r2SCAN gives C on O's site next to La on Hf's site in monoclinic HfO2 (P21/c) (charge +3, on the O site with 3 Hf at 2.04 to 2.14 Å) an O Bader charge (one atom, 2.0 Å from the defect center) of -1.30 e, an O Bader charge averaged over 2 atoms located 2.5 Å from the center of the defect of -1.31 e, a Hf Bader charge (one atom, 2.5 Å from the defect center) of 2.59 e, an O Bader charge (one atom, 2.6 Å from the defect center) of -1.34 e, a Hf Bader charge (one atom, 2.6 Å from the defect center) of 2.57 e and an O Bader charge (one atom, 2.7 Å from the defect center) of -1.37 e.